Simulation summary

Task: estimate the DFT-r2SCAN result for Zr2Hf2SiC2 in Cmcm.
Answer: theoretical density 8.880 g/cm³, nearest-neighbor distance averaged over all atoms 2.352 angstrom, lattice parameter along the a axis 3.401 angstrom, b-axis lattice constant 11.19 angstrom, unit-cell edge length c 11.63 angstrom and Zr–neighbour distance averaged over the 2 closest atoms 2.304 angstrom

Q: What does HISS give for a (101)-oriented CuRh5Fe4 surface in P4/mmm (8.8 Å thin film)?
A: The density of states N(E) averaged over approximately EF ± 0.2 eV is 0.193 states/eV per atom, the spin polarisation in the vicinity of the Fermi level is -5.35 % and the max. atomic spin moment ms is 3.731 Bohr magnetons.

Q: What does PET-MAD-S 1.6 (machine-learned potential) give for Cd substituting for Al in RuCuAl2 in Fm-3m (1 in 16)?
A: The energy of substitution is 1.76 eV.

Task: estimate the DFT-PBEsol result for a tellurium atom occupying a selenium lattice site (TeSe) (site 2 of 5) in a sheet of Mo3W2Se10 (1/20 substitution) (remark: doubtful).
Answer: E_vac − E_VBM 5.18 eV

Q: What does PBEsol+DMFT give for the (001) surface of NbPtAu in Cmcm (11.6 Å film)?
A: The maximum dynamically screened moment of a d shell in the paramagnetic state is 0.268 Bohr magnetons, the maximum instantaneous local moment of a d shell is 1.796 Bohr magnetons and the effective mass enhancement is 1.108.

Task: estimate the PBEsol+DMFT result for a zinc atom occupying a manganese lattice site (ZnMn) in Al2CoIr2MnTi2 in P-4m2 (1/4 substitution).
Answer: maximum dynamically screened moment of a d shell in the paramagnetic state 1.780 Bohr magnetons and maximum instantaneous local moment of a d shell 2.498 Bohr magnetons

Task: estimate the DFT-HSE06 result for the (100) surface of Rh2InP in Pmmn (7.1 Å film).
Answer: theoretical energy band gap 0.00 eV

Task: estimate the PBEsol+DMFT result for gamma-Nb5Si3.
Answer: maximum dynamically screened moment of a d shell in the paramagnetic state 0.146 Bohr magnetons and maximum instantaneous local moment of a d shell 1.744 Bohr magnetons

Q: What does r2SCAN+rVV10 give for Ru substituting for Ir (next to 8 Ir and 4 Ni) in Ir3Ni4 in I4/mmm (1 in 15)?
A: The density of states N(E) averaged over approximately EF ± 0.4 eV is 1.399 states/eV per atom.

Task: estimate the optPBE-vdW result for a (110)-oriented Zn2Pd3Nb surface in P4/mmm (6.0 Å thin film) (remark: doubtful: it includes the strain energy of another functional's geometry).
Answer: γ_surf 1.64 J m-2

Q: What does DFT-PBEsol give for a (110) film of VNi5 (about 9 Å thick ({311} on the underlying cubic axes), with Cu for the outermost Ni)?
A: The density of states N(E) averaged over approximately EF ± 0.2 eV is 0.860 states/eV per atom.

Q: What does DFT-HSE06 give for a neutral vacant hafnium site (VHf) (next to 3 S and 3 Se) in a sheet of Hf2S3Se (36 atoms per supercell) (remark: doubtful)?
A: The EA is 6.64 eV.

Q: What does DFT-PBEsol give for a neutral vacant gallium site (VGa) (4-fold site) in Al4Ga2N3As3 in P3m1 (36 atoms per supercell)?
A: The density of states N(E) averaged over approximately EF ± 0.4 eV is 0.135 states/eV per atom.

Task: estimate the r2SCAN+rVV10 result for L12 Fe3Ge (remark: doubtful).
Answer: spin polarisation in the vicinity of the Fermi level 3.73 %

Q: What does DFT-PBEsol give for a (110)-oriented Al3Pd2Co surface in P4/mmm (8.2 Å thin film)?
A: The density of states N(E) averaged over approximately EF ± 0.2 eV is 0.421 states/eV per atom, the spin polarisation in the vicinity of the Fermi level is -15.79 % and the max. atomic spin moment ms is 0.507 Bohr magnetons.

Task: estimate the AM05 result for a lead atom occupying an indium lattice site (PbIn) (site 2 of 2) in In2ScKBr6 in R3 (1/6 substitution).
Answer: energy of substitution 1.24 eV